GGA-PBEsol run on Sc4Ru3In in P4/mmm, titanium atom occupying a scandium lattice site (Ti_Sc), 1 in 16 finished: electronic density of states near the Fermi level (within about 0.4 eV) = 0.521 states/eV per atom
GGA-PBEsol run on AgGa4Al3 in P-1, neutral missing aluminum atom (V_Al) (10-fold site), 32-atom cell finished: electronic density of states near the Fermi level (within about 0.4 eV) = 0.383 states/eV per atom
r2SCAN+SOC run on Ba3Sr4 in I4/mmm, Ta substituting for Sr (next to 6 Ba and 8 Sr), 1 in 20 finished: electronic density of states near the Fermi level (within about 0.4 eV) = 1.505 states/eV per atom
r2SCAN+D3(BJ)-ATM run on V3Mo5N8 in P-3m1, B substituting for N (next to 3 Mo and 3 V), 1 in 16 finished: electronic density of states near the Fermi level (within about 0.4 eV) = 0.449 states/eV per atom
HSEsol run on YRh3Cu2 in P6/mmm, neutral oxygen at an interstitial site (O_i), 36-atom cell finished: electronic density of states near the Fermi level (within about 0.4 eV) = 0.652 states/eV per atom
LDA run on AgInS2 in Pmn21, tellurium atom occupying a sulfur lattice site (Te_S) (next to 1 Ag and 3 In), 1 in 16 finished: electronic density of states near the Fermi level (within about 0.4 eV) = 0.067 states/eV per atom
GGA-PBEsol run on Pt9InSn2 in P4/mmm, iridium atom occupying a platinum lattice site (Ir_Pt) (site 3 of 4), 1 in 36 finished: electronic density of states near the Fermi level (within about 0.4 eV) = 0.458 states/eV per atom
r2SCAN+SOC run on delta-Pd2Al3, calcium atom occupying a palladium lattice site (Ca_Pd), 1 in 18 finished: electronic density of states near the Fermi level (within about 0.4 eV) = 0.235 states/eV per atom
r2SCAN+SOC run on Sc3Pt3CuGe2 in P31m, Zr substituting for Sc, 1 in 9 finished: electronic density of states near the Fermi level (within about 0.4 eV) = 0.505 states/eV per atom
WC run on Ti2C in I41/amd, Li substituting for Ti, 1 in 16 finished: electronic density of states near the Fermi level (within about 0.4 eV) = 0.630 states/eV per atom
HSE run on Sr2Zn4Ga3Ge in C222, neutral antisite zinc on the gallium sublattice (Zn_Ga) (5-fold site), 30-atom cell finished: electronic density of states near the Fermi level (within about 0.4 eV) = 0.324 states/eV per atom
HSE12s run on Ta2CoSi2 in C2/m, platinum atom occupying a cobalt lattice site (Pt_Co), 1 in 6 finished: electronic density of states near the Fermi level (within about 0.4 eV) = 0.307 states/eV per atom
MS1 run on MgZr3C2 in P63/mmc finished: electronic density of states near the Fermi level (within about 0.4 eV) = 0.513 states/eV per atom
r²SCAN run on Nb2RhAl3 in P63/mmc, neutral antisite niobium on the aluminum sublattice (Nb_Al), 36-atom cell finished: electronic density of states near the Fermi level (within about 0.4 eV) = 0.546 states/eV per atom
r2SCAN+D3(BJ)+SOC run on HfZr3Se6Te2 in P3m1, sulfur atom occupying a selenium lattice site (S_Se) (site 2 of 6), 1 in 24 finished: electronic density of states near the Fermi level (within about 0.4 eV) = 0.166 states/eV per atom
GGA-PBEsol run on Cd5HgO6 in C2/m, Au substituting for Cd (site 2 of 3), 1 in 15 finished: electronic density of states near the Fermi level (within about 0.4 eV) = 0.070 states/eV per atom
r2SCAN+rVV10 run on CoNi2Ga6 in P-3m1, neutral antisite cobalt on the nickel sublattice (Co_Ni), 36-atom cell finished: electronic density of states near the Fermi level (within about 0.4 eV) = 0.492 states/eV per atom
r²SCAN run on Ca2Rh3AlSi4 in P-4m2 finished: electronic density of states near the Fermi level (within about 0.4 eV) = 0.479 states/eV per atom
GGA-PBEsol run on ZrNiInSe3 in Cmcm, cobalt atom occupying a nickel lattice site (Co_Ni), 1 in 6 finished: electronic density of states near the Fermi level (within about 0.4 eV) = 0.519 states/eV per atom, spin polarisation near the Fermi level = -6.27 %, total magnetization of the cell = 1.421 μB, maximum local spin moment = 1.122 μB
SCAN+rVV10 run on Nb4NiP in P4/mcc finished: electronic density of states near the Fermi level (within about 0.4 eV) = 0.785 states/eV per atom
rVV10 run on Ta4MoS3Se7 in R3m finished: electronic density of states near the Fermi level (within about 0.4 eV) = 0.571 states/eV per atom
r²SCAN run on Ti6CSb in R-3, tin atom occupying an antimony lattice site (Sn_Sb), 1 in 4 finished: electronic density of states near the Fermi level (within about 0.4 eV) = 0.730 states/eV per atom
r²SCAN run on Ba3Ag8 in Immm, lithium atom occupying a silver lattice site (Li_Ag) (site 1 of 4), 1 in 24 finished: electronic density of states near the Fermi level (within about 0.4 eV) = 0.374 states/eV per atom
MS-PBEl run on Sc6S5 in C2/m finished: electronic density of states near the Fermi level (within about 0.4 eV) = 0.489 states/eV per atom